Cl1 Na1 (#225), (001)[110] shear loading, all other σij = 0
functional: r2SCAN meta-GGA
shortest Na-Cl distance (among the unstrained crystal's neighbours, at the highest stress): 2.78 Å
longest Na-Cl distance (among the unstrained crystal's neighbours, at the highest stress): 2.98 Å